Simulation summary

MgCo4Ga5 (P4/mmm, no. 123) / DFT-r2SCAN / log moment slope with log volume: 2.18 / hydrostatic bulk modulus: 124 GPa
Ta2CrPt9 (P4/mmm, no. 123) / DFT-r2SCAN / log moment slope with log volume: 0.09 / hydrostatic bulk modulus: 254 GPa
Mn3Ni2Si (Fd-3m, no. 227) / DFT-r2SCAN / log moment slope with log volume: 0.62 / hydrostatic bulk modulus: 135 GPa
NiMn5(PO4)6 (R3, no. 146) / r2SCAN+U / log moment slope with log volume: 0.35 / hydrostatic bulk modulus: 101 GPa
Ag2Mn3O8 (C2/m, no. 12) / r2SCAN+U / log moment slope with log volume: 0.58 / hydrostatic bulk modulus: 133 GPa
Y6CAs2 (P2_1/c, no. 14) / DFT-r2SCAN / log moment slope with log volume: 0.61 / hydrostatic bulk modulus: 62.8 GPa
FeNb3(PO4)6 (R3, no. 146) / r2SCAN+U / log moment slope with log volume: 0.01 / hydrostatic bulk modulus: 66.2 GPa
BaCuF6 (R-3m, no. 166) / DFT-r2SCAN / log moment slope with log volume: 0.02 / hydrostatic bulk modulus: 57.5 GPa
TaFe2B2 (I4/mmm, no. 139) / DFT-r2SCAN / log moment slope with log volume: 1.84 / hydrostatic bulk modulus: 245 GPa
Cu3Nb2O8 (P-1, no. 2) / DFT-r2SCAN / log moment slope with log volume: 0.12 / hydrostatic bulk modulus: 35.0 GPa
Mn3TeS8 (R-3m) / r2SCAN+rVV10 / log moment slope with log volume: 0.20 / hydrostatic bulk modulus: 30.7 GPa
TmFe4B (P6/mmm) / DFT-r2SCAN (remark: 4f moments left out) / log moment slope with log volume: 0.77 / hydrostatic bulk modulus: 156 GPa
TiAl (Pnma) / DFT-r2SCAN / log moment slope with log volume: 7.70 / hydrostatic bulk modulus: 115 GPa [expt.: TiAl (γ, P4/mmm): bulk modulus = 110 GPa (298 K)]
Ag7FeF12 (R-3, no. 148) / r2SCAN+U / log moment slope with log volume: 0.02 / hydrostatic bulk modulus: 55.0 GPa
CrAl10 (Fd-3m, no. 227) / DFT-r2SCAN / log moment slope with log volume: 5.61 / hydrostatic bulk modulus: 87.0 GPa
Ti2Fe2IrPtAl2 (P-4m2, no. 115) / DFT-r2SCAN / log moment slope with log volume: 3.88 / hydrostatic bulk modulus: 186 GPa